First-principles data

At the HSE06 hybrid DFT level, neutral lithium in an interstitial position (Li_{i}) in ordered Sn0.1Si0.4Ge0.5 in R3m (30-atom host supercell, chemical potentials taken from the elemental phases) (remark: doubtful: it includes the strain energy of another functional's geometry) shows a ΔE_f of 0.40 eV.

According to r2SCAN+D4, a neutral potassium vacancy (VK) in F6K2Th in P-62m (27-atom host supercell, chemical potentials taken from the elemental phases) (remark: doubtful: it includes the strain energy of another functional's geometry) has a ΔE_f of 7.47 eV.

At the r2SCAN meta-GGA level, a neutral silicon vacancy (VSi) (site 2 of 3) in GaLa2Rh3Si4 in P-4m2 (30-atom host supercell, chemical potentials taken from the elemental phases) shows a ΔE_f of 1.95 eV.

According to MACE-MPA-0+D3(BJ) (machine-learned potential), a neutral aluminum antisite on the arsenic site (AlAs) (site 1 of 3) in Al7As3P2Sb2 in R3m (56-atom host supercell, chemical potentials taken from the elemental phases) has a ΔE_f of 2.65 eV.

According to PET-OMat-S (machine-learned potential), a neutral tin antisite on the gold site (SnAu) in AuSn3 in C2 (tin-rich, 32 atoms/cell) has a ΔE_f of 0.41 eV.

According to r2SCAN meta-GGA, a neutral cesium vacancy (VCs) in CoCsK2O2 in I4/mmm (30-atom host supercell, chemical potentials taken from the elemental phases) has a ΔE_f of 0.44 eV.

According to r2SCAN meta-GGA, neutral interstitial scandium (Sc_{i}) in CMn2Sc2Si2 in I4/mmm (35-atom host supercell, chemical potentials taken from the elemental phases) (remark: doubtful) has a ΔE_f of 3.78 eV.

According to r2SCAN meta-GGA, a neutral scandium antisite on the platinum site (ScPt) (14-fold site) in Mg2Pt3Sc2 in R-3m (49-atom host supercell, chemical potentials taken from the elemental phases) (remark: doubtful) has a ΔE_f of 2.02 eV.

According to DFT-LDA, a neutral tellurium vacancy (VTe) in AgScTe2 in P-421m (32-atom host supercell, chemical potentials taken from the elemental phases) (remark: doubtful: it includes the strain energy of another functional's geometry) has a ΔE_f of 2.92 eV.

At the HSE06 hybrid DFT level, a neutral silicon vacancy (VSi) in MgNiSi in I4/mmm (30-atom host supercell, chemical potentials taken from the elemental phases) (remark: doubtful: it includes the strain energy of another functional's geometry) shows a ΔE_f of 1.60 eV.

According to BEEF-vdW, a neutral titanium vacancy (VTi) (next to 6 Si, 2 Ti and 4 W) in MoSi4TiW2 in Pmm2 (32-atom host supercell, chemical potentials taken from the elemental phases) (remark: doubtful: it includes the strain energy of another functional's geometry) has a ΔE_f of 2.12 eV.

At the r2SCAN meta-GGA level, a neutral arsenic vacancy (VAs) (site 1 of 2) in As3BiLa6Te2 in P-1 (36-atom host supercell, chemical potentials taken from the elemental phases) shows a ΔE_f of 4.44 eV.

At the GGA-PBEsol level, a neutral silicon vacancy (VSi) in NiSi2 in Fm-3m (silicon-rich, 24 atoms/cell) shows a ΔE_f of 1.04 eV.

According to r2SCAN+rVV10, neutral oxygen in an interstitial position (O_{i}) in AgNiTe2 in R-3m (28-atom host supercell, chemical potentials taken from the elemental phases) (remark: doubtful: it includes the strain energy of another functional's geometry) has a ΔE_f of -0.98 eV.

According to rVV10, a neutral antimony vacancy (VSb) (site 2 of 4) in ordered Sn0.5Ge0.5Sb2Te4 in Pm (28-atom host supercell, chemical potentials taken from the elemental phases) has a ΔE_f of 0.84 eV.

According to r2SCAN+D3(BJ), a neutral phosphorus vacancy (VP) in Al2NP in R3m (52-atom host supercell, chemical potentials taken from the elemental phases) has a ΔE_f of 1.67 eV.